{"formula": "monoclinic gallium aluminum nitride (Ga₂AlN₃)", "sg": "Cc, #9", "case": "biaxially strained by -3% in the (001) plane", "xc": "DFT-PBE", "volume [Å³/atom]": 10.8}
{"formula": "SnZnTe2", "sg": "R-3m", "xc": "DFT-PBEsol", "elastic constant C13 [GPa]": 42.81, "elastic constant C33 [GPa]": 76.43, "elastic constant C44 [GPa]": 30.14}
{"formula": "monoclinic indium gallium nitride (In₃GaN₄)", "sg": "Pm, #6", "case": "biaxially strained by -2% in the (001) plane", "xc": "PET-OMAD-S (machine-learned potential)", "volume [Å³/atom]": 14.1}
{"formula": "Pt2Mo-type VNi₂", "case": "under uniaxial strain of +3% in the [100] direction", "xc": "DFT-PBEsol", "longest distance from V to its first shell of neighbours [Å]": 2.572, "mean transverse strain [%]": -1.040}
{"formula": "trigonal C5 Si1", "sg": "P3m1, #156", "xc": "DFT-PBEsol", "electron effective mass [m_e]": 0.42}
{"formula": "Ag2CaH2Cl2", "sg": "P4/mmm", "xc": "PBE+D3(BJ)", "lowest optical phonon at the zone centre (negative if imaginary) [cm⁻¹]": -831.5}
{"formula": "cubic Ni-Mn-Sn compound Ni₂MnSn", "sg": "Fm-3m, #225", "case": "using the Ni₂MnGa cell parameters", "xc": "DFT-PBE", "calculated band gap [eV]": 0.00}
{"formula": "hexagonal Gd-Ag-Pb compound GdAgPb", "sg": "P6₃/mmc, #194", "xc": "DFT-PBE", "magnetic moment [μB/atom]": 2.44}